Calculated properties

crystal, system, theory, remark, result
the reaction CH3C(C)CC(CH3)CHO* + O* → CH3C(C)CC(CH3)CO* + OH* on Ru(10-11), -, harmonic transition-state theory on rev-vdW-DF2, "this method missed its lab check on barriers; a lower path, on which other bonds change too, may exist", base-10 logarithm of the per-site forward rate constant in s⁻¹ at 200 °C and unit coverages -1.0; base-10 logarithm of the per-site forward rate constant in s⁻¹ at 300 °C and unit coverages 1.6; base-10 logarithm of the per-site forward rate constant in s⁻¹ at 400 °C and unit coverages 3.4; log10 of the reverse reaction rate per site in s⁻¹ at unit coverages and 300 °C 2.0
the reaction H2* → 2 H* on Al-terminated RuAl(100), -, harmonic transition-state theory on rev-vdW-DF2, this method missed its lab check on barriers, "log10(k1/s⁻¹), forward step, T = 200 °C 1.5; log10(k1/s⁻¹), forward step, T = 300 °C 2.9; log10(k1/s⁻¹), forward step, T = 400 °C 3.9; log10 of the reverse reaction rate per site in s⁻¹ at unit coverages and 300 °C 2.8; base-10 logarithm of the reactive sticking coefficient at 300 °C -8.8"
elementary step SiFN(CH3)2* → SiN(CH3)2* + F* on the Ni-terminated (100) surface of δ-Ni2Si (axes b < a < c), -, harmonic transition-state theory on optB88-vdW//rev-vdW-DF2, the same calculation in rev-vdW-DF2 missed its lab check on barriers, "log10(k1/s⁻¹), forward step, T = 200 °C -0.6; log10(k1/s⁻¹), forward step, T = 300 °C 1.7; log10(k1/s⁻¹), forward step, T = 400 °C 3.4; log10 of the reverse reaction rate per site in s⁻¹ at unit coverages and 300 °C 7.6"
surface reaction Ta(CH3O)2(NH)(a) → Ta(CH3O)2N(a) + H(a) on the N termination of ε-TaN(10-11), -, harmonic transition-state theory on rev-vdW-DF2, this method missed its lab check on barriers, "log10(k1/s⁻¹), forward step, T = 200 °C 3.9; log10(k1/s⁻¹), forward step, T = 300 °C 5.5; log10(k1/s⁻¹), forward step, T = 400 °C 6.6; log10 of the reverse reaction rate per site in s⁻¹ at unit coverages and 300 °C -1.3"
the reaction Al(N(CH3)2)2* + TiI4* → Al(N(CH3)2)2I* + TiI3* on Al-terminated Al3Ti(110), -, harmonic transition-state theory on optB88-vdW//rev-vdW-DF2, "the same calculation in rev-vdW-DF2 missed its lab check on barriers; the saddle is only one stage's, and another may be higher; DFT didn't follow the whole path", base-10 logarithm of the per-site forward rate constant in s⁻¹ at 200 °C and unit coverages 10.3; base-10 logarithm of the per-site forward rate constant in s⁻¹ at 300 °C and unit coverages 10.6; base-10 logarithm of the per-site forward rate constant in s⁻¹ at 400 °C and unit coverages 10.8; log10 of the reverse reaction rate per site in s⁻¹ at unit coverages and 300 °C 8.6
BHF(ads) → BH(ads) + F(ads) on the Ir(111) surface, -, harmonic transition-state theory on optB88-vdW//rev-vdW-DF2, "the same calculation in rev-vdW-DF2 missed its lab check on barriers; only an estimate, as no saddle converged", "log10(k1/s⁻¹), forward step, T = 200 °C 2.2; log10(k1/s⁻¹), forward step, T = 300 °C 3.9; log10(k1/s⁻¹), forward step, T = 400 °C 5.1; log10 of the reverse reaction rate per site in s⁻¹ at unit coverages and 300 °C 9.3"
the reaction SiH3N(CH3)2* → N(CH3)2* + SiH3* on Si-terminated tetragonal MoSi2(112) precovered with 12.1 O per nm², 1.24 nm² cell, harmonic transition-state theory on optB88-vdW//rev-vdW-DF2, "the same calculation in rev-vdW-DF2 missed its lab check on clean surfaces' barriers; the surface itself rearranges; the layer has a lower arrangement that the search missed; may include a further rebuilding of the surface; may be too fast, as any rise to the separated fragments isn't counted", "log10(k1/s⁻¹), forward step, T = 200 °C -0.6; log10(k1/s⁻¹), forward step, T = 300 °C 1.7; log10(k1/s⁻¹), forward step, T = 400 °C 3.3"
step in which adsorbed RhCl2 and adsorbed H react to give adsorbed RhCl and adsorbed HCl on Al/Rh-terminated RhAl(110), -, harmonic transition-state theory on optB88-vdW//rev-vdW-DF2, "the same calculation in rev-vdW-DF2 missed its lab check on barriers; only an estimate, as no saddle converged", base-10 logarithm of the per-site forward rate constant in s⁻¹ at 200 °C and unit coverages -3.5; base-10 logarithm of the per-site forward rate constant in s⁻¹ at 300 °C and unit coverages -0.3; base-10 logarithm of the per-site forward rate constant in s⁻¹ at 400 °C and unit coverages 1.9; log10 of the reverse reaction rate per site in s⁻¹ at unit coverages and 300 °C 12.1